Simulation summary

crystal & symmetry & functional & magnetic moment per atom [μ_B/atom] \\
\hline
tetragonal Fe$_{5}$Ga$_{4}$Mn & P4/mmm & optB86b-vdW & 0.41 \\